Computed values

InTeI (P2₁/c) was studied in r2SCAN+D3(BJ), where its hole effective mass (harmonic mean over directions) equals 0.559 m_0.